DFT results

compound  symmetry  functional  result
rhombohedral Rb2MnU3O12  R-3m  r2SCAN+U  in-plane electron effective mass m*ab 9.8 m_e; electron mass parallel to the c-axis 3.0 m_e
Cs2OsCl6  I4/mmm  r2SCAN+rVV10  in-plane electron effective mass m*ab 32 m_e; electron mass parallel to the c-axis 24 m_e
monoclinic KNaLaCl5  C2/c  r2SCAN+rVV10  electron mass parallel to the c-axis 35 m_e
BaMo2F8  Immm  r2SCAN+U  electron effective mass me* along the a direction 0.42 m_e; electron mass parallel to the c-axis 4.2 m_e; electron mass parallel to the b-axis 20 m_e
RbHBrCl  Cm  r2SCAN+rVV10  me* at 18° from [101] 0.40 m_e; electron mass parallel to the b-axis 0.48 m_e; me* at 27° from [10−1] 0.51 m_e
rhombohedral Sc2AlCrO6  R3  r2SCAN+U  in-plane electron effective mass m*ab 26 m_e
trigonal Ba4Cr2TaS9  P321  r2SCAN  in-plane electron effective mass m*ab 7.5 m_e; electron mass parallel to the c-axis 1.1 m_e
monoclinic diamminecadmium chloride (Cd(NH3)2Cl2)  C2/m  r2SCAN+rVV10  me* at 29° from [101] 0.37 m_e; electron mass transverse to that direction 0.40 m_e